First-principles data

- Ge4Mg4Sm3 (No. 71), no spin: r²SCAN volume 22.4 Å³/atom